Mg2Ir3Zn3 intermetallic (space group Amm2, #38), neutral N at an interstitial site (N_{i}), cell size N_atoms = 24
functional: HISS
electronic DOS in a window of about ±0.4 eV centered on the Fermi energy: 0.296 states/eV per atom

calcium platinum germanide (CaPtGe) (space group Imm2, #44), (100) surface, film thickness 10.8 Å
functional: r2SCAN+rVV10
electronic DOS in a window of about ±0.2 eV centered on the Fermi energy: 0.385 states/eV per atom

titanium tungsten silicide (Ti2WSi2) (space group P4/mbm, #127), (101) surface, film thickness 10.6 Å
functional: vdW-DF-cx
electronic DOS in a window of about ±0.2 eV centered on the Fermi energy: 0.555 states/eV per atom

Y3CuAl3 intermetallic (space group P-1, #2), substitutional Si impurity at the Al site (SiAl) (next to 2 Al), 1/12 substitution
functional: N12
energy of substitution: -1.25 eV

lithium copper oxide (Li3Cu2O4) (space group C2/m, #12)
functional: r2SCAN
formation energy: -1.47 eV/atom

Nb2WS5Se (space group Cm, #8), neutral W vacancy defect (VW), 36 atoms per supercell, pure elements as reference
functional: r2SCAN+D3(BJ)
energy of formation: 5.51 eV

alpha-Na2UO4, substitutional Sr impurity at the Na site (SrNa), 1/8 substitution
functional: PBEsol
lattice parameter along the a axis: 5.765 Å
b-axis lattice constant: 9.881 Å
lattice parameter c: 3.494 Å
average bond length at the dopant site (7 nearest neighbors): 2.514 Å
relative change in volume per atom: 2.690 %

Cu2ZrS3 (space group C2/m), (100) surface, 9.1 Å film
functional: r2SCAN
ionization energy: 5.12 eV